## In0.125Al0.875As0.3125P0.6875/AlAs0.9375P0.0625 on GaAs(001)
HSE06 + spin-orbit coupling results
electron barrier from the first layer into the second: 0.179 eV
hole barrier from the first layer into the second: -0.151 eV
computed first layer's gap: 1.959 eV
computed second layer's gap: 1.987 eV

## cubic Fe (100)/tetragonal BaSrTi₂O₆ (110) [perovskite (100)] interface
r2SCAN+rVV10 results
shortest distance across: 1.92 Å
interface dipole: -0.87 eV

## hexagonal InGaO₃ (0001) on a hexagonal perovskite Ba₅Ta₄O₁₅ (0001) substrate
r2SCAN+rVV10 with HSE06 band edges results
valence offset (film less substrate): -0.81 eV
conduction offset (film less substrate): -1.86 eV

## CaFe2O4-type SrIn₂O₄ (001)/cubic CsH (100) interface
r2SCAN+rVV10 results
work of separation: 0.87 J/m²
shortest distance across: 1.97 Å
interface dipole: 2.28 eV

## rhombohedral NaRhO₂ (101̄4)/half-Heusler ZrCoBi (100) interface
r2SCAN+rVV10 results
work of separation: 2.05 J/m²
shortest distance across: 1.78 Å
interface dipole: 0.19 eV

## rhombohedral RbLaO₂ (0001)/rhombohedral MoS₂ (0001) interface
r2SCAN+rVV10 results
work of separation: 0.32 J/m²
shortest distance across: 3.33 Å
interface dipole: -2.89 eV

## W/InAlP₂ (001) stack
DFT (r2SCAN) results
interface energy: 1.55 J/m²

## Fd-3m La2Hf2O7(110) on R3c BiAlO3(11-20)
r2SCAN+rVV10 with HSE06 band edges results
valence offset (film less substrate): 0.01 eV